Computed values

Mg at the Σ5 [001] symmetric tilt grain boundary with (210) boundary plane in fcc Ir, with 1.21 solute atoms per square nanometre | PBEsol (remark: the same calculation in r2SCAN missed its lab check) | segregation energy from its most stable site in bulk Ir (negative if bound) (most stable site) -0.59 eV